Simulation summary

- β-Ga2O3 in C2/m, K on Ga's site, octahedral Ga site, charge -2: r2SCAN meta-GGA K self-force constant along the softest principal axis 7.7 eV/Å², on-site force constant of K along the intermediate principal axis 12.3 eV/Å², K self-force constant along the stiffest principal axis 13.5 eV/Å²